Computed values

compound & symmetry & system & method & remark & result \\
\hline
Mg2TlAlCl8 & Cmmm & - & revPBE & - & calculated smallest direct gap 3.970 eV \\
Al3AsSb2 & P3m1 & - & LDA & - & electron effective mass 0.11 m_e \\
InScN2 & P3m1 & - & PBEsol & without LO-TO splitting & highest zone-center phonon 561 cm-1 \\
ordered AlP0.5As0.5 & R3m & (0001)-plane biaxial strain: -2.4% & PBEsol & - & volume 20.9 Å³/atom \\